{"formula": "LiPt7", "sg": "Fm-3m, No. 225", "xc": "PET-OMAD-S (machine-learned potential)", "ΔHf [eV/atom]": -0.2}